First-principles data

Crystal  Symmetry  Functional  Formation energy [eV/atom]
Cu<sub>2</sub>GdMg  Fm-3m  r2SCAN meta-GGA  -0.14